DFT results

PbSiC₂ (Pmm2), keeping the SnSiC₂ lattice | r²SCAN+rVV10 | density of states within about 0.2 eV of the Fermi energy 0.281 states/eV per atom
In2Ga2NAs3 (P3m1) | DFT (r2SCAN) | density of states within about 0.2 eV of the Fermi energy 0.123 states/eV per atom